First-principles data

elementary step CH₃CH(CH₃)OH(ad) → CH₃CH(CH₃)O(ad) + H(ad) on acac-modified Ru(0001) (ligand density 2.5 nm⁻²), 1.59 nm² cell, acac: acetylacetonate
functional: harmonic transition-state theory on r2SCAN+rVV10//rev-vdW-DF2
remark: the same calculation in rev-vdW-DF2 missed its lab check on clean surfaces' barriers; the barrier may be too high, as the path starts above the reactants' lowest state; any barrier to entering the layer is left out; may be too fast, as any rise to the separated fragments isn't counted
log10 of the reaction probability per collision from the gas (300 °C, if the layer doesn't block it): -2.4

surface reaction Mo((CH₃)₃CN)2Cl₂(a) → Mo((CH₃)₃CN)Cl₂(a) + (CH₃)₃CN(a) on Mo(110) with a preadsorbed B density of 24.0 nm⁻², cell cross-section 1.75 nm^2
functional: harmonic transition-state theory on RPBE//rev-vdW-DF2
remark: the barrier may be far too high, as the path may not begin at the reactant's lowest pose; the search may have missed a lower arrangement of the layer; may be too fast, as any rise to the separated fragments isn't counted
log10 of the reaction probability per collision from the gas (300 °C): -16.9